Simulation summary

formula & system & method & Si-F Wiberg bond order (bond to the leaving group) & intrinsic atomic orbital charge on the central Si [e] & intrinsic atomic orbital charge on the leaving F [e] & Si-O Wiberg bond order (forming bond) \\
\hline
first transition state in the aqueous cleavage of the Si-F bond of Si(OSiH3)2(OH)-F (a cluster model of fluorinated SiO2) by water & 3 further explicit waters, in pure water, associative path; at this point: Si-O forms & ωB97M-V/SMD//B3LYP-D4 & 0.55 & 1.95 & -0.61 & 0.18 \\
first transition state in the aqueous cleavage of the Si-F bond of Si(OSiH3)2(OH)-F (a cluster model of fluorinated SiO2) by water (helped by HF) & 3 further explicit waters, etchant at 1 mol/L, associative path; at this point: Si-O forms & ωB97M-V/SMD//B3LYP-D4 & 0.57 & 1.97 & -0.61 & 0.20 \\